DFT results

GaY3Se6 [Cmc21]
functional: hybrid DFT (HSE06)
enthalpy of formation: -1.79 eV atom⁻¹

AgSr2 [I4/mcm], (101) surface plane, 13.2 Å film
functional: HSE12s
remark: doubtful: it includes the strain energy of another functional's geometry
surface formation energy: 0.40 J/m²